{"compound": "In4Sb3As", "space_group": "P-43m", "system": "(331) face", "method": "r²SCAN+rVV10", "surface energy [J/m²]": 0.69}
{"compound": "Nd(CO3)2", "space_group": "C2/c", "system": "(001) surface", "method": "r2SCAN meta-GGA", "surface energy [J/m²]": 0.36}
{"compound": "CdTe", "space_group": "P4_2/mnm", "system": "(210) face", "method": "r²SCAN+rVV10", "remark": "perhaps lowered by a distortion", "surface energy [J/m²]": 0.33}
{"compound": "MnMoN", "space_group": "Pmn21", "system": "(010) surface", "method": "DFT (PBEsol)", "surface energy [J/m²]": 2.38}
{"compound": "Y12MnCo4Pb", "space_group": "Immm", "system": "(010) face", "method": "r2SCAN meta-GGA", "remark": "perhaps lowered by a distortion", "surface energy [J/m²]": 1.25}
{"compound": "Ca3YAlTi3O12", "space_group": "Pc", "system": "(11-3) surface", "method": "r2SCAN meta-GGA", "surface energy [J/m²]": 1.40}
{"compound": "HfN", "space_group": "R-3m", "system": "(10-11) surface", "method": "DFT (PBEsol)", "surface energy [J/m²]": 2.38}
{"compound": "K3SbTe3Se", "space_group": "R3m", "system": "(02-21) face", "method": "r²SCAN+rVV10", "surface energy [J/m²]": 0.31}
{"compound": "Mg2Mn2C3", "space_group": "C2/m", "system": "(31-1) face", "method": "r2SCAN meta-GGA", "surface energy [J/m²]": 1.29}
{"compound": "CsRb2TlAt4", "space_group": "R-3m", "system": "(11-20) face", "method": "r²SCAN+rVV10", "surface energy [J/m²]": 0.22}
{"compound": "Y2Zr2O7", "space_group": "Cm", "system": "(010) surface", "method": "r2SCAN meta-GGA", "surface energy [J/m²]": 1.11}
{"compound": "Zn2SiO4-III", "space_group": "Pnma", "system": "(210) surface", "method": "r2SCAN meta-GGA", "surface energy [J/m²]": 0.82}
{"compound": "L10 PtHg", "system": "(100) face", "method": "r2SCAN meta-GGA", "surface energy [J/m²]": 0.86}
{"compound": "MnPd4H", "space_group": "P4/mmm", "system": "(001) face", "method": "r2SCAN meta-GGA", "surface energy [J/m²]": 1.43}
{"compound": "Bi2Mg10Te7", "space_group": "Imm2", "system": "(100) face", "method": "r²SCAN+rVV10", "surface energy [J/m²]": 0.45}
{"compound": "B5O3N3", "space_group": "Ama2", "system": "(100) face", "method": "r2SCAN meta-GGA", "remark": "may be polar", "surface energy [J/m²]": 4.16}
{"compound": "Mn2RhPd2", "space_group": "Cmmm", "system": "(131) face", "method": "r2SCAN meta-GGA", "surface energy [J/m²]": 1.85}
{"compound": "Ca2MnAl3", "space_group": "C2", "system": "(101) face", "method": "r2SCAN meta-GGA", "surface energy [J/m²]": 1.04}
{"compound": "LaTh2Sb3Te", "space_group": "Cc", "system": "(11-2) surface", "method": "r²SCAN+rVV10", "surface energy [J/m²]": 1.00}
{"compound": "Fe5Co2Al7", "space_group": "P2/m", "system": "(104) face", "method": "r2SCAN meta-GGA", "surface energy [J/m²]": 2.14}
{"compound": "Fe3Ge", "space_group": "Pm-3m", "system": "(211) surface", "method": "r²SCAN+rVV10", "surface energy [J/m²]": 2.30}
{"compound": "K2Sn2Se3", "space_group": "Pmmn", "system": "(021) face", "method": "r²SCAN+rVV10", "remark": "perhaps lowered by a distortion", "surface energy [J/m²]": 0.20}
{"compound": "NbMn2AlC2", "space_group": "P6_3/mmc", "system": "(20-21) face", "method": "DFT (PBEsol)", "surface energy [J/m²]": 2.20}
{"compound": "Y2CrNiSi4", "space_group": "Pmmn", "system": "(100) face", "method": "r2SCAN meta-GGA", "surface energy [J/m²]": 1.67}